Calculated properties

## clean Ru(0001) vs. amorphous SiO2 with 4.1 OH/nm², initial uptake of (1,3-cyclohexadiene)(p-cymene)ruthenium after the inhibitor bis(dimethylamino)dimethylsilane (100 Pa; a full layer wherever it stays), precursor at 10 Pa
transition-state theory on optB88-vdW//r2SCAN+rVV10 (no better than guessing on published processes) results
remark: r2SCAN+rVV10 missed its lab check on sticking probabilities; first steps on ideal surfaces, not a film's selectivity; one patch of a glass that a learned potential made; the limits are for a further step that takes 1 s or no time; the slab has a lower form; this approach missed its lab check on selectivity; uptake on Ru(0001) may be too high; uptake on SiO2 is rough
lower limit of log10 r_uptake(Ru(0001)) − log10 r_uptake(SiO2) at 150 °C: -4.6
lower limit of log10 r_uptake(Ru(0001)) − log10 r_uptake(SiO2) at 250 °C: -3.6
lower limit of log10 r_uptake(Ru(0001)) − log10 r_uptake(SiO2) at 350 °C: -3.0
upper estimate of log10 of the uptake rate on Ru(0001) relative to SiO2 at 150 °C: 6.1
upper estimate of log10 of the uptake rate on Ru(0001) relative to SiO2 at 250 °C: 7.5
upper estimate of log10 of the uptake rate on Ru(0001) relative to SiO2 at 350 °C: 7.5